| Compound | System | Theory | Remark | Equilibrium charge state over the entire bandgap of amorphous InGaZn$_{4}$O$_{7}$ [e] |
|---|---|---|---|---|
| defect complex V_O + 2 F near the heterointerface of an amorphous Al$_{2}$O$_{3}$ film on amorphous InGaZn$_{4}$O$_{7}$ | 0.2 Å from interface 2 on the amorphous InGaZn$_{4}$O$_{7}$ side | HISS | one site in one model; shallow levels aren't counted | 0.00 |